First-principles data

triclinic AgZn₃InS₅ (P1), under 4 GPa / r2SCAN / cell volume per atom: 20.4 A^3/atom
monoclinic VMoSb₄ (Cm) / r2SCAN / cell parameter a: 10.05 Å / unit-cell parameter b: 3.624 Å / unit cell dimension c: 8.104 Å / density: 8.277 g/cm^3 / ⟨dNN⟩: 2.773 Å / lattice angle β of the conventional cell: 120.5 °
hexagonal RbAgS (P6̄m2) / HSE06 (remark: doubtful: it includes the strain energy of another functional's geometry) / formation enthalpy: -0.71 eV atom⁻¹
trigonal SbSeBr (P3m1) / PET-OMat-S+D3(BJ) (machine-learned potential) / cell volume per atom: 29.6 A^3/atom